{"compound": "orthorhombic ZrTiW", "space_group": "Imma", "method": "EAM (force field)", "remark": "doubtful: it relaxed to a cell whose proportions differ from the given one's by over 8%; without LO-TO splitting", "top zone-centre optical mode [cm-1]": 404}